First-principles data

| Compound | System | Theory | Remark | Result |
|---|---|---|---|---|
| α-cristobalite SiO2(101) with a single-silanol density of 4.9 nm⁻² | band of the rock of CH3 bonded to N (mixed with the antisymmetric N-C stretch of CH3 bonded to N; torsion of OH bonded to Si; the 2nd highest in wavenumber of 3 such; 8 modes per cell) at the reacting site after the step Zr-O-H* + Hf(NMe2)4 → Zr-O-Hf(NMe2)3* + HNMe2 (earlier: ZrCl4 binds at O-H and loses Cl as HCl, then H2O replaces the grafted group's Cl with OH, releasing HCl (three times)), 1.6 nm² supercell | r²SCAN+rVV10 | such values missed their lab check in r2SCAN+rVV10; the product may have lower forms | ν̃_harm of the band's lowest-wavenumber component 1082 1/cm; maximum harmonic wavenumber among the band's modes 1176 1/cm |
| β-Si3N4(0001) surface terminated with 6.0 NH2 and 6.0 NH per nm² | band of the antisymmetric N-H stretch of NH2 bonded to Hf (3 modes per cell) at the reacting site before the step N-H* + N-Hf(NH2)3* → (N)2Hf(NH2)2* + NH3 (earlier: HfCl4 binds at N-H and loses Cl as HCl, then NH3 replaces the grafted group's Cl with NH2, releasing HCl (three times)), 1.5 nm² supercell | r²SCAN+rVV10 | such values missed their lab check in r2SCAN+rVV10 | ν̃_harm of the band's lowest-wavenumber component 3553 1/cm; maximum harmonic wavenumber among the band's modes 3574 1/cm |
| Si(100)-(2×1):H with one H bonded to each Si of every dimer | band of the C-C stretch of CH3 bonded to C (mixed with the rock of CH3 bonded to C; the 3rd highest in wavenumber of 3 such; 4 modes per cell) at the reacting site after the step Si-H* + Hf(NEt2)4 → Si-Hf(NEt2)3* + HNEt2, 1.2 nm² supercell | r²SCAN+rVV10 | the product may have lower forms | ν̃_harm of the band's lowest-wavenumber component 899 1/cm; maximum harmonic wavenumber among the band's modes 938 1/cm |
| (1-102)-oriented α-Al2O3 with a hydroxylated surface (4.1 terminal and 4.1 bridging OH sites/nm²) | band of the bend of OH bonded to three Al (the higher in wavenumber of 2 such; 4 modes per cell) at the reacting site before the step O-H* + HfCl4 → O-HfCl3* + HCl, 1.2 nm² supercell | r²SCAN+rVV10 | such values missed their lab check in r2SCAN+rVV10 | ν̃_harm of the band's lowest-wavenumber component 1228 1/cm; maximum harmonic wavenumber among the band's modes 1258 1/cm |
| amorphous InGaZnO4 surface model (OH coverage = 6.9 nm⁻²) | band of the antisymmetric C-H stretch of CH3 bonded to C (6 modes per cell) at the reacting site before the step O-H* + O-SiH2(NHtBu)* → (O)2SiH2* + tBuNH2 (earlier: SiH2(NHtBu)2 binds at O-H and loses NHtBu as tBuNH2), 1.2 nm² supercell | r²SCAN+rVV10 | such values missed their lab check in r2SCAN+rVV10; one small patch, and a learned potential made the glass | ν̃_harm of the band's lowest-wavenumber component 3059 1/cm; maximum harmonic wavenumber among the band's modes 3104 1/cm; harmonic frequency ω seen with the IR field perpendicular to the surface plane 3074 1/cm; harmonic vibrational frequency (E ∥ surface) 3094 1/cm |